Computed values

At the r²SCAN+rVV10 level, Sn4SbTe5 [I4/m] shows a shortest Sb–Te distance of 3.12 Å and a shortest Sn–Te distance of 3.15 Å. At the r²SCAN+rVV10 level, Zr2AtBr5 [Amm2, no. 38] shows an average Bader charge of Zr of 1.80 e, an average Bader charge of At of -0.47 e and an average Bader charge of Br of -0.63 e. According to r²SCAN+U+rVV10, RbCdMnCl5 [C2/c] has a volume of 28.3 Å³/atom. At the r²SCAN level, RbAg2(CO3)2 [P-1, no. 2] shows an imaginary part of the dielectric constant due to interband transitions at 0.5 eV of 13, an imaginary part of the dielectric constant due to interband transitions at 0.75 eV of 2.7, an imaginary part of the dielectric constant due to interband transitions at 1 eV of 0.01, an imaginary part of the dielectric constant due to interband transitions at 1.25 eV of 0.17, an imaginary part of the dielectric constant due to interband transitions at 1.5 eV of 0.83 and an imaginary part of the dielectric constant due to interband transitions at 2 eV of 0.88. According to r²SCAN, Zr2WGe2 [P4/mbm, no. 127] (remark: metallic, and in good metals electrons carry most of the heat) has a bulk modulus divided by modulus of rigidity of 1.81, a longitudinal speed of sound of 5.55 km s⁻¹, a speed of sound (transverse waves) of 3.13 km s⁻¹, a mean sound speed of 3.48 km s⁻¹, a characteristic Debye temperature Θ of 397 K and a glass limit of κ_lat of 0.97 W/mK. At the r²SCAN level, the 99Ru Mössbauer spectrum of Ba4SrRu3O12 [P63mc, no. 186] shows a ⟨δ⟩ relative to Ru metal of -0.04 mm/s. At the r²SCAN level, Sr9Tl4H [I4/m, no. 87] shows an unscreened Drude plasma energy of 1.45 eV, a smallest principal Drude plasma energy ħω_p of 1.39 eV, an energy of the lowest plasmon mode of 9.07 eV, a plasmonic quality factor −ε1/ε2 at 633 nm of 0.28, an opaque-surface solar absorptance α_sol of 48 % and a VLT (10 nm film) of 39 %. At the r²SCAN level, Ba2ScIrO6 [Fm-3m, no. 225] shows an elastic constant C11 of 300 GPa, an elastic constant C12 of 96.7 GPa and an elastic constant C44 of 87.6 GPa.